Simulation summary

amorphous InGaZnO4, Zn atom (bonded to 3 O; to 4 O without the defect; 2.53 Å from the defect) at an O vacancy (charge 0; the missing O was bonded to 1 In, 1 Ga and 2 Zn; nearest metals Ga at 1.8 Å, In at 2.3 Å, Zn at 2.5 Å, Zn at 2.5 Å and Zn at 3.2 Å)
functional: r2SCAN meta-GGA
remark: not checked against measurements; a learned potential made the glass; with the core hole its sign may differ
initial-state contribution to the Zn 1s binding energy shift from the average over Zn atoms in the defect-free film: 0.77 eV
Zn 1s BE shift (initial state only, same atom, defective minus pristine): 0.81 eV